clean (110) surface of InP, Cl atom (bonded to Hf, and to In of the surface; one of 2 alike) of intact adsorbed HfCl4, at a coverage of 0.68/nm² by r2SCAN ΔSCF on r2SCAN+rVV10 geometries (remark: not checked against measurements) -> Cl 2p3/2 BE shift (reference: Cl attached to Hf in HfCl4 vapor) -2.26 eV, Cl 2p3/2 initial-state shift vs. Hf-bound Cl in HfCl4(g) -0.42 eV, final-state contribution to the Cl 2p3/2 core-level shift relative to Cl bonded to Hf in gas-phase HfCl4 -1.84 eV
amorphous InGaZnO4, Ga atom (neighbours O at 1.87, 1.88, 2.02, 2.03 and 2.09 Å; nearest metal In at 3.03 Å; 2.71 Å from the defect) at interstitial H (charge +1; as a hydroxyl; nearest metals In at 2.5 Å, In at 2.7 Å, In at 2.7 Å, Ga at 2.7 Å and Ga at 2.8 Å) by r2SCAN (remark: such values missed their lab check; a learned potential made the glass) -> C_Q (e²qQ/h) of ⁷¹Ga -10.8 MHz, quadrupolar asymmetry 0.53
tetragonal (P42/nmc) ZrO2 with Al on 6.25% of the cation sites and F on 3.12% of the anion sites, stress-free, one quasi-random Zr30Al2O62F2 cell by HSE06 (remark: not checked against measurements) -> shortest lattice parameter of the pseudocubic cell 5.062 Å, intermediate pseudo-cubic cell parameter 5.068 Å, long-axis lattice parameter of the pseudocubic cell 5.213 Å
dissociation of gaseous B(OH)3 into B(OH)2 and OH by B2GP-PLYP-D3(BJ)//ωB97X-D3(BJ) (remark: not checked against measurements) -> bond strength (BDE, 0 K) 6.23 eV
SiH4 adsorbed on Pt(111), with a quarter layer of O in fcc hollows (2×2), coverage 0.94 per nm², reacted: split into SiH (on O and Pt) and 3 × H (on Pt), 3 Si-H bonds opened by vdW-DF2 (remark: not checked against measurements; other products may be lower) -> adsorption energy of the reacted state relative to the gas-phase molecule (negative if exothermic) -2.17 eV
isolated neutral Ca–Zn diatomic system, putative electronic ground state by scalar-relativistic r2SCAN -> HOMO energy at 0.5 Å -3.89 eV, HOMO energy at 0.6 Å -3.68 eV, HOMO energy at 0.7 Å -3.52 eV, HOMO energy at 0.8 Å -3.52 eV, HOMO energy at 0.9 Å -3.53 eV, HOMO energy at 1 Å -3.50 eV
ZrF(OH)2⁻ + OH channel of dissociative attachment to ZrF(OH)3 in the gas phase by r2SCAN-D4//ωB97X-D3(BJ) (remark: not checked against measurements) -> thermodynamic energy threshold E_thr at 0 K 4.93 eV
pseudomorphic platinum on palladium (111), 1 ML film by r2SCAN+rVV10 (remark: the slab's magnetism may be an artefact) -> Φ 5.80 eV, d_min between first-ML atoms and substrate Pd 2.78 Å, Bader partial charge per atom in the first layer -0.10 e, magnitude of the topmost atomic layer's Hirshfeld magnetic moment per atom (spin only) 0.33 Bohr magnetons, surface-layer d-band centre with respect to the Fermi level -2.30 eV